1. (-111) twin plane in monoclinic ZrO2: DFT-PBEsol (remark: from thin grains and few k-points, so it can be tenths of an eV off; the two grains' band edges are offset, which narrows the gap; may depend on the cell's size) highest occupied level relative to the bulk valence band maximum -0.01 eV, lowest empty level relative to the bulk conduction band minimum 0.16 eV
2. bare Cu(111), reaction [CH3S]* + Ru(tmm)(CO)3 → [CH3S]Ru(tmm)(CO)2* + CO (Ru(tmm)(CO)3 = tricarbonyl(trimethylenemethane)ruthenium) at a full inhibitor layer of methanethiol (bound by MeSH → CH3S* + ½ H2; 6.1 per nm²), less one molecule per cell,, 1.48 nm² cell: r2SCAN+rVV10 (remark: not checked against measurements; an unconfirmed saddle) transition-state energy (relative to the separated reactants) 0.83 eV, activation barrier (from the adsorbed state) 1.65 eV
3. wurtzite GaN, vacancy–boron complex (V(Ga)–B(Ga)), charge -3, C1 symmetry: DFT-r2SCAN (remark: the defect has a further local mode, which wasn't calculated; further local modes may be missing) bond length B-N (the shortest at the defect) 1.510 Å, net spin moment 0 μB
4. OsGe2 (C2/m), r2SCAN structure, axes b < c < a: PBEsol + Boltzmann transport with a constant mean free path (remark: the same calculation in r2SCAN missed its lab check; it has a gap, or nearly one, in some functional, so may be no metal; a component's sign depends on the scattering that is assumed; so anisotropic that a polycrystal's value can lie far from the mean) ordinary weak-field Hall coefficient at 295 K (negative if electron-like) (averaged over directions) -2.09 ×10⁻¹⁰ m³/C
5. polar orthorhombic (Pca21) Hf0.5Zr0.5O2 with Ba on 6.25% of the cation sites and compensating vacancies on 3.12% of the O sites, stress-free, one quasi-random Hf15Zr15Ba2O62 cell: r2SCAN+rVV10 (remark: not checked against measurements) Hill bulk modulus 187 GPa, Hill shear modulus 98 GPa
6. Sc+Ta co-substituted ZrO2 with the tetragonal P42/nmc structure (cation-site fractions: 3.12% Sc, 3.12% Ta), stress-free, one quasi-random Zr30ScTaO64 cell: DFT-PBEsol (remark: not checked against measurements) mean optical permittivity 5.59
7. β-Ga2O3 (#12), hydrogen–germanium complex (H(i)–Ge(Ga)), in its lowest form at each charge: DD-r2SCAN (remark: the pair may not be bound; not checked against measurements) lowest principal value of the elastic dipole (positive if it expands the crystal) (charge +2, Fermi level at the valence band top) -0.5 eV, middle principal value of the elastic dipole (positive if it expands the crystal) (charge +2, Fermi level at the valence band top) 2.1 eV, highest principal value of the elastic dipole (positive if it expands the crystal) (charge +2, Fermi level at the valence band top) 4.9 eV
8. the gas-phase dissociation OCH3 → HCHO + H, parent molecule: methoxy radical: PBE0-D3(BJ)//ωB97X-D3(BJ) (remark: not checked against measurements) bond dissociation energy at 0 K 1.06 eV
9. low-density non-crystalline InGaZnO4 (mass density 5.24 g/cm³), In atom (bonded to 6 O at 2.10 to 2.26 Å), defect-free, quenched sample 3: LAK on r2SCAN geometries (remark: such values missed their lab check, which had only other elements; a learned potential made the glass; the sign means little, as η is near 1) quadrupole coupling C_Q of ¹¹⁵In -150 MHz
10. clean TiN(100), MoOCl4 adsorbed on a full inhibitor layer of aniline (bound by aniline → C6H6N* + ½ H2; 4.5 per nm²), 1.78 nm² cell: transition-state theory on optB88-vdW//r2SCAN+rVV10 (remark: not checked against measurements; its electronic state is in doubt; the adsorbed precursor is ionized, so this holds only at about one per cell; with estimated vibrations) Arrhenius activation energy of molecular desorption (400 °C) 1.23 eV, log10 of the rate constant of molecular desorption in s⁻¹ (250 °C) 4.7, log10 of the rate constant of molecular desorption in s⁻¹ (400 °C) 7.4, log10 of the rate constant of molecular desorption in s⁻¹ (550 °C) 9.0
11. gaseous ZrMe3⁻, singlet, anion of: trimethylzirconium: ωB97M-V//ωB97X-D3(BJ) electronic energy of the triplet relative to the singlet 0.33 eV
12. amorphous In-Ga-Zn oxide (In:Ga:Zn = 1:1:4), O atom (bonded to 1 In and 3 Zn at 1.99 to 2.37 Å), defect-free, quenched sample 4: HSE06 on r2SCAN geometries (remark: such values missed their lab check; a learned potential made the glass) quadrupole coupling C_Q of ¹⁷O -2.95 MHz